According to PET-OMAD-S (machine-learned potential), P-site Se (Se$_{\mathrm{P}}$) in tetragonal Ir$_{2}$BaP$_{2}$ (I4/mmm) (substitution level 1/10) has an energy of substitution of 1.01 eV.

According to PBE+D3(BJ), a 2D sheet of monoclinic CaH$_{4}$CdO$_{4}$ (P2/m) (1L nanosheet) has a computed VBM–CBM gap of 2.84 eV.